Computed values

ωB97M-V//r²SCAN+rVV10 predicts that the reaction Si-H* + SiMe3(NMe2) → Si-SiMe3* + HNMe2 (SiMe3(NMe2) = (dimethylamino)trimethylsilane) on OH/H-terminated Si(100)-(2×1) (one of each per dimer, all OH on the same side of the dimer row) (surface cell area 1.18 nm²) (remark: r2SCAN+rVV10 missed its lab check on barriers) has an activation energy from the adsorbed state of 1.50 eV and a transition-state energy referenced to the reactants at infinite separation of 0.71 eV. ωB97M-V//r²SCAN+rVV10 predicts that the reaction aniline → NHPh* + H* (by N-H scission, opening one of the surface's Si-O bonds) on amorphous SiO₂ functionalized with 4.1 Si-CH₃ groups per square nanometer (surface cell area 1.45 nm²) (remark: r2SCAN+rVV10 missed its lab check on barriers; may include the release of crowding strain; one patch of a glass that a learned potential made; the saddle covers only part of the step; the slab may have a lower form) has an activation energy from the adsorbed state of 1.33 eV and a transition-state energy referenced to the reactants at infinite separation of 0.41 eV.